First-principles data

Bi at the Σ17 (410) symmetric tilt grain boundary ([001] tilt axis) in fcc Cu, replacing the most tightly squeezed copper atom, one solute atom for every 0.79 nm²
functional: DFT (r2SCAN)
remark: this method missed its lab check
solute binding energy relative to a substitutional site in bulk Cu, negative if bound: 0.19 eV